First-principles data

- OSiO* on Si-terminated C54-TiSi₂(111): RPBE//rev-vdW-DF2 (remark: the same calculation in rev-vdW-DF2 missed its lab check) ΔE_f (vs. H₂O(g), SiH₄(g), H₂(g)) -1.29 eV
- AlSb in No. 216, P_Sb defect, neutral charge state: DFT-r2SCAN P self-force constant (same in all directions) 9.4 eV/Å²
- (110) surface of CuCl, ligand transfer Cl* + H(Me2amd) → Me2amd* + HCl (Me2amd = N,N'-dimethylacetamidinate), which hands Me2amd to a top Cu atom (originally bonded to 3 Cl), simulation cell with a 1.60 nm² cross-section parallel to the surface: HSE06-D3(BJ)//r2SCAN+rVV10 (remark: r2SCAN+rVV10 missed its lab check on barriers; a higher saddle may lie on the way; the product has a lower form; the whole slab distorted, so it may not be the real surface) overall energy barrier, desorption included (largest energy rise from any state to any later state) 2.09 eV
- amorphous SiO₂ surface bearing 4.1 OH groups per nm², reaction [C5H9O2]* + Ru(tmm)(CO)3 → [C5H9O2]Ru(tmm)(CO)2* + CO (Ru(tmm)(CO)3 = tricarbonyl(trimethylenemethane)ruthenium) at a full inhibitor layer of pivalic acid (bound by tBuCOOH + OH* → C5H9O2* + H2O; 2.8 per nm²), less one molecule per cell,, surface cell area 1.45 nm², p = 10 Pa: transition-state theory on optB88-vdW//r2SCAN+rVV10 (remark: not checked against measurements; an unconfirmed saddle; one patch of a glass that a learned potential made; the slab has a lower form; with estimated vibrations) activation energy for reaction out of the adsorbed state from the Arrhenius equation at 250 °C 1.71 eV, log10 of the forward rate constant from the adsorbed state (s⁻¹) at 250 °C -3.6, log10 of the back-reaction rate constant in s⁻¹ at 250 °C 11.1, log10 of the reactive sticking coefficient at 250 °C -13.0
- a-In–Ga–Zn–O with cation ratio In:Ga:Zn = 1:1:2, In atom (neighbours O at 2.10, 2.16, 2.17, 2.18, 2.23 and 2.30 Å; nearest metal Zn at 3.11 Å; 3.36 Å from the defect) at interstitial H (charge 0; as H on metal; nearest metals Zn at 1.7 Å, In at 1.8 Å, Zn at 2.7 Å, Ga at 3.3 Å and In at 3.4 Å): DFT-r2SCAN (remark: a learned potential made the glass; the structure isn't a minimum in HSE06; this form is never the stable one in HSE06) site-projected s spin magnetisation (PAW sphere) -0.003 electrons, p-orbital spin population in the atom's PAW sphere -0.003 electrons, atomic d spin population ρ_d within the PAW radius 0.001 electrons
- the gas-phase dissociative electron attachment e⁻ + Ti(OMe)4(OH2) → Ti(OMe)4⁻ + H2O: B2GP-PLYP-D3(BJ)//ωB97X-D3(BJ) (remark: not checked against measurements) thermodynamic threshold energy at 0 K 0.17 eV
- one Cs atom on a free-standing trigonal-prismatic (1H) MoS₂ monolayer missing one S atom from its upper face, adsorbed from below: r2SCAN+rVV10 (remark: this method missed its lab check) signed height from the midplane of the layer, positive above -4.38 Å
- wurtzite GaN in No. 186, nearest-neighbor Sc_Ga–v_Ga pair, overall spin moment 2 μB when the defect charge is +1, 3 μB when it is 0: DD-r2SCAN (remark: may be a broken-symmetry spin state; the spin is unsure; the pair isn't bound at some charges; such values missed their lab check) vertical photoluminescence energy for electron capture at charge +1 2.37 eV, vertical excitation energy from the defect level to the CBM, initial charge state 0 3.36 eV, vertical PL energy, valence band hole captured by the defect at q = 0 0.33 eV, vertical absorption energy for exciting a valence band electron to the defect at charge +1 1.32 eV
- AsGa in No. 216, Mg_Ga at the Ga core of the 90° Shockley partial dislocation, Burgers vector 1/6⟨112⟩, line along ⟨110⟩, glide plane (111), core structure: glide set, with the double-period reconstruction, one defect per 16.0 Å of line: DFT-r2SCAN (remark: not checked against measurements; includes the potential of a charged line, which depends on the cell) (+1/-1) transition level above the bulk valence band maximum for the defect at the dislocation core 0.48 eV
- Si(001)-2×1 without spectator adsorbates, band of the scissor of SiH2 bonded to two Si (one mode per cell) at the reacting site before the step SiH2* → Si* + H2(g) (bridging the two atoms of one dimer (Si and Si)), cell covering 2.4 square nanometres: rev-vdW-DF2 harmonic normal-mode frequency 850 cm^-1
- gas-phase reaction NbF4(NH2) → NbF4 + NH2: a collision-limit estimate on ωB97M(2)//PBE0-D3(BJ) (remark: not checked against measurements) log10 of an upper bound on the high-pressure rate constant in s⁻¹ at 200 °C -19.9, log10 of an upper bound on the high-pressure rate constant in s⁻¹ at 300 °C -13.2, log10 of an upper bound on the high-pressure rate constant in s⁻¹ at 400 °C -8.5
- Mo in No. 229, Ni–vacancy pair moving on the Mo sublattice, path: the lowest for long-range travel: DFT-r2SCAN (remark: the same calculation in PBEsol missed its lab check) volume of migration, defined as +∂E_m/∂p -0.4 Å^3, rate of change of the diffusion barrier with equibiaxial tensile strain in the (110) plane, lowest value over orientations -44 meV/%, strain derivative of the migration barrier for biaxial strain in the (110) plane (tensile positive), maximum over orientations 44 meV/%, smallest signed change in migration barrier per unit tensile strain over all orientations, uniaxial stress along [100] -17 meV/%, largest (most positive) strain coefficient of the migration energy among orientations, under uniaxial tension along [100] 14 meV/%
- the gas-phase dissociative electron attachment e⁻ + SnMe3F → SnMe3 + F⁻: CCSD(T)//ωB97X-D3(BJ) (remark: not checked against measurements) thermodynamic threshold energy at 0 K 2.05 eV
- amorphous InGaZnO4 of low density (5.24 g/cm³), Ga atom (bonded to 4 O at 1.81 to 1.90 Å), defect-free, quenched sample 5: r2SCAN with semicore states (remark: such values missed their lab check; a learned potential made the glass) quadrupole interaction constant C_Q of the ⁷¹Ga nucleus -23.6 MHz
- anatase O₂Ti in No. 141, Fe_Ti defect, charge -2, spin 2, about D2d symmetry, nucleus: Fe with 6 O at 2.04 to 2.11 Å, part of the defect and with the most spin: DFT-HSE06 (remark: transition-metal guests' couplings missed their lab check; the orbital term is left out, and may be large) ⁵⁷Fe hyperfine principal value of smallest magnitude -11.8 MHz, principal component of the ⁵⁷Fe hyperfine tensor (second largest in magnitude) -27.3 MHz, principal ⁵⁷Fe hyperfine coupling constant of largest magnitude -27.3 MHz, ⁵⁷Fe Fermi contact hyperfine term due to core spin polarization -31.8 MHz
- amorphous In-Ga mixed oxide with a molar In-to-Ga ratio of 3:1, O atom (bonded to 3 Ga; 3.02 Å from the defect) at an O vacancy (charge 0; the missing O was bonded to 1 In and 2 Ga; nearest metals Ga at 1.5 Å, In at 1.9 Å, Ga at 2.4 Å, Ga at 2.7 Å and Ga at 3.5 Å): DFT-r2SCAN (remark: such values missed their lab check; a learned potential made the glass) ¹⁷O quadrupole coupling constant (C_Q) 7.12 MHz, quadrupolar asymmetry parameter η_Q 0.40